First-principles data

## tetragonal Sr₂CoOsO₆(100) slab, film 8.2 angstroms in thickness
PBEsol results
remark: doubtful
surface energy per unit area: 1.2 J/m²

## orthorhombic Sc₃Ru₂Co(010) slab (Cmmm), film 13.3 angstroms in thickness
r2SCAN results
surface energy per unit area: 2.1 J/m²